According to r2SCAN+rVV10 with HSE06 band edges, P4/nmm BaHCl(001) on P42/mnm SnO2(100) has a valence offset (film less substrate) of 2.31 eV and a conduction offset (film less substrate) of 3.89 eV. According to r2SCAN+rVV10 with HSE06 band edges, F-43m InP(110) on Pnma P2O5(100) has a valence offset (film less substrate) of 5.57 eV and a conduction offset (film less substrate) of -0.658 eV. At the r2SCAN+rVV10 with HSE06 band edges level, P-3m1 HfSe2(0001) on C2/c BiVO4(110) shows a valence offset (film less substrate) of 0.653 eV and a conduction offset (film less substrate) of -1.49 eV. According to r2SCAN+rVV10 with HSE06 band edges, R-3c AlF3(10-14) on I4/mmm CaO2(001) has a valence offset (film less substrate) of -5.76 eV and a conduction offset (film less substrate) of -0.128 eV. At the r2SCAN+rVV10 with HSE06 band edges level, the SrN₆(001)/ZnGa₂Te₄(100) heterojunction shows a valence offset (film less substrate) of -1.98 eV and a conduction offset (film less substrate) of 1.39 eV. At the r2SCAN+rVV10 with HSE06 band edges level, the AgAlO₂(101̄0)/MgO(100) heterojunction shows a valence offset (film less substrate) of -0.308 eV and a conduction offset (film less substrate) of -4.12 eV. According to r2SCAN+rVV10 with HSE06 band edges, Fm-3m CdO(100) on P42/mnm SnO2(100), fit 3 has a valence offset (film less substrate) of 1.49 eV and a conduction offset (film less substrate) of -0.485 eV. At the r2SCAN+rVV10 with HSE06 band edges level, Pna21 MgSiN2(100) on I-42d CuInSe2(110), fit 2 shows a valence offset (film less substrate) of -1.51 eV and a conduction offset (film less substrate) of 3.33 eV. At the r2SCAN+rVV10 with HSE06 band edges level, the MgCN₂(011̄2)/CaH₂(100) heterojunction shows a valence offset (film less substrate) of -0.399 eV and a conduction offset (film less substrate) of 0.498 eV. According to r2SCAN+rVV10 with HSE06 band edges, the MgAl₂O₄(100)/Ga₂AsP(100) [zincblende (110)] heterojunction, coincidence cell 3 has a valence offset (film less substrate) of -3.04 eV and a conduction offset (film less substrate) of 2.47 eV. According to r2SCAN+rVV10 with HSE06 band edges, the YScO₃(001)/CaZrO₃(001) heterojunction has a valence offset (film less substrate) of 0.525 eV and a conduction offset (film less substrate) of 1.20 eV. At the r2SCAN+rVV10 with HSE06 band edges level, the BaCu₂S₂(100)/BaSnO₃(100) heterojunction shows a valence offset (film less substrate) of 3.02 eV and a conduction offset (film less substrate) of 2.47 eV. According to r2SCAN+rVV10 with HSE06 band edges, the Cu₃NbSe₄(100)/cubic ZnS(100) heterojunction, coincidence cell 2 has a valence offset (film less substrate) of -0.0381 eV and a conduction offset (film less substrate) of -1.29 eV. At the r2SCAN+rVV10 with HSE06 band edges level, the cubic CdSe(110)/rhombohedral GeTe(112̄0) heterojunction shows a valence offset (film less substrate) of -1.44 eV and a conduction offset (film less substrate) of -0.754 eV. At the r2SCAN+rVV10 with HSE06 band edges level, the TmN(100)/TiO₂(100) (P4₂/mnm) heterojunction (remark: 4f levels left out) shows a valence offset (film less substrate) of 2.88 eV and a conduction offset (film less substrate) of 0.438 eV. According to r2SCAN+rVV10 with HSE06 band edges, the GaSb(110)/LaCuOSe(100) heterojunction has a valence offset (film less substrate) of 0.646 eV and a conduction offset (film less substrate) of -1.36 eV. At the r2SCAN+rVV10 with HSE06 band edges level, the AgLaOS(001)/TiO₂(100) (P4₂/mnm) heterojunction shows a valence offset (film less substrate) of 2.74 eV and a conduction offset (film less substrate) of 1.76 eV. At the r2SCAN+rVV10 with HSE06 band edges level, the PtAs₂(100)/ZnFe₂O₄(100) heterojunction shows a valence offset (film less substrate) of 1.56 eV. At the r2SCAN+rVV10 with HSE06 band edges level, Cc Cu2SnS3(010) on Fd-3m Ca2Nb2O7(110) shows a valence offset (film less substrate) of 0.914 eV and a conduction offset (film less substrate) of -1.41 eV. According to r2SCAN+rVV10 with HSE06 band edges, the BaSrTi₂O₆(110) [perovskite (100)]/Cu₃VSe₄(100) heterojunction has a valence offset (film less substrate) of -0.464 eV and a conduction offset (film less substrate) of 1.14 eV. According to r2SCAN+rVV10 with HSE06 band edges, C2/c Bi2Ti4O11(201) on Fm-3m CaF2(111) has a valence offset (film less substrate) of 2.47 eV and a conduction offset (film less substrate) of -3.46 eV. According to r2SCAN+rVV10 with HSE06 band edges, the CuInS₂(110)/SnO(001) heterojunction has a valence offset (film less substrate) of -0.440 eV and a conduction offset (film less substrate) of 0.506 eV. At the r2SCAN+rVV10 with HSE06 band edges level, the cubic GeTe(100)/SrAgP(101̄4) heterojunction, coincidence cell 3 shows a valence offset (film less substrate) of -0.363 eV and a conduction offset (film less substrate) of -1.02 eV. At the r2SCAN+rVV10 with HSE06 band edges level, R-3 MgPdF6(01-12) on R-3c LaAlO3(10-11), fit 2 shows a valence offset (film less substrate) of -1.65 eV and a conduction offset (film less substrate) of -2.66 eV.